DFT results

| formula | symmetry | functional | remark | total magnetic moment per atom [μB per atom] |
|---|---|---|---|---|
| Cd2HgTe3 | Cc, #9 | r2SCAN+rVV10 | - | 0.0 |
| Sn10Ga3Zn3Ni8 | R3m, #160 | DFT-r2SCAN | - | 0.0 |
| WMgO4 | P-43m, #215 | DFT-HSE06 | - | 0.0 |
| AlMo3Si2ON8H3 | Cm | r2SCAN+D4 | - | 0.0 |
| Ta3BiSb2O12 | C2/c, #15 | DFT-r2SCAN | - | 0.0 |
| Pr6OsBr10 | P-1 | r2SCAN+rVV10 | 4f moments left out; the magnetic order is undecided | 0.1 |
| CsKMnAs2O6 | P21 | r2SCAN+U | - | 0.0 |
| AuCd16Ge8Si8P31 | P1 | r2SCANh | - | 0.0 |